Simulation summary

hexagonal Ti3W2B4C3 [P-6m2] was studied in r²SCAN, where its bulk modulus equals 295 GPa.
Within r²SCAN, Zr3TaWN3 [P4/nmm] is found to have a bulk modulus of 254 GPa.
cubic Sc4Pt7Ge6 [Im-3m] was studied in r²SCAN, where its density equals 11.59 g/cm³, its energy above competing phases equals 29 meV/atom, its cohesive energy equals 5.59 eV/atom and its states at Fermi level equals 0.44 per eV per atom.
Within r²SCAN, tetragonal ZnZrN2 [I4_1/amd] is found to have a shear modulus of 87 GPa and a Young's modulus of 226 GPa.
orthorhombic Sc2GaB2 [Cmmm] was studied in r²SCAN, where its density equals 4.53 g/cm³, its energy above competing phases equals 85 meV/atom, its cohesive energy equals 5.39 eV/atom and its states at Fermi level equals 0.28 per eV per atom.
Within r2SCAN+U, ZnCoFe2V2O10 [Pmn21] is found to have a volume of 12.8 Å³/atom.
Within r²SCAN, tetragonal Sc2TiCoPd8 [P4/mmm] (remark: the magnetic order is undecided) is found to have a largest atomic moment of 1.91 μB, a magnetisation of 0.12 T and a size of the spin polarisation at Fermi level of 37 %.
Within r2SCAN+rVV10, monoclinic Rh3V2O10 [P2_1/c] is found to have a density of 6.24 g/cm³, an energy above competing phases of 8 meV/atom, a cohesive energy of 5.44 eV/atom and a states at Fermi level of 0.21 per eV per atom.